{"formula": "hexagonal copper monoselenide", "xc": "DFT (LDA)", "remark": "doubtful: it includes the strain energy of another functional's geometry", "formation energy [eV/atom]": -0.08, "expt.": "formation enthalpy = -39.5 kJ/mol (α, 298.15 K, direct synthesis calorimetry)"}
{"formula": "In2GaAlS6", "sg": "R3", "xc": "MS2", "calculated smallest direct gap [eV]": 1.625}
{"formula": "ZrSnSe₄", "sg": "P3̄m1", "xc": "MACE-MPA-0+D3(BJ) (machine-learned potential)", "volume [Å³/atom]": 25.1}
{"formula": "Mo₂SSe₂Te", "sg": "P2₁/m", "xc": "r2SCAN+D3(BJ)", "electron effective mass [m_e]": 0.67}
{"formula": "MoReTe₄", "sg": "P6̄m2", "case": "at 3 GPa", "xc": "rev-vdW-DF2", "remark": "doubtful", "largest spin moment on one atom [μB]": 0.081}
{"formula": "BaSrHfTiO6", "sg": "P4/nmm", "case": "-2.25% biaxial strain in the (001) plane", "xc": "DFT (PBEsol)", "remark": "doubtful", "hole mass (harmonic mean over directions) [m_e]": 1.293}
{"formula": "LuAu₃Al₇", "sg": "R3̄c", "case": "+1% uniaxial strain along [11-20]", "xc": "DFT (r2SCAN)", "density of states within about 0.4 eV of the Fermi level [states/eV per atom]": 0.179, "energy relative to the unstrained cell [meV/atom]": 0.728, "uniaxial stress, positive in tension [GPa]": 1.348}
{"formula": "In₃GaSe₂S₂", "sg": "P3m1", "case": "+3% biaxial strain in the (0001) plane", "xc": "PBE+D3(BJ)", "energy relative to the unstrained cell [meV/atom]": 11.44, "mean in-plane stress, positive in tension [GPa]": 2.186}
{"formula": "Be₅Fe₂Al₄", "sg": "C2/m", "xc": "PET-OMat-S (machine-learned potential)", "volume [Å³/atom]": 11.3}
{"formula": "LaTiAl2O6", "sg": "P4/mmm", "xc": "DFT (PBE)", "volume [Å³/atom]": 10.3}
{"formula": "Nb₂CSb", "sg": "P6₃/mmc", "case": "on the lattice of Nb2CAs", "xc": "DFT (r2SCAN)", "lowest optical phonon at the zone centre (negative if imaginary) [cm⁻¹]": 124.1}
{"formula": "BaPbNb2O6", "sg": "P4/mmm", "case": "at 10 GPa", "xc": "DFT (PBEsol)", "volume [Å³/atom]": 12.7}
{"formula": "ZnTe (zinc telluride)", "sg": "P6₃mc", "case": "-1% uniaxial strain along [0001]", "xc": "DFT (PBEsol)", "mean transverse strain [%]": 0.236}
{"formula": "CdZn₃Te₄", "sg": "P3m1", "case": "+1% uniaxial strain along [0001]", "xc": "PBE+D4", "volume [Å³/atom]": 29.9}
{"formula": "Ru₄Pt₂NiAl₇", "sg": "P4mm", "case": "at 8 GPa", "xc": "DFT (LDA)", "density of states within about 0.4 eV of the Fermi level [states/eV per atom]": 0.428}
{"formula": "SnCd2F6", "sg": "Cmmm", "xc": "PET-MAD-S 1.6 (machine-learned potential)", "formation energy [eV/atom]": -2.44}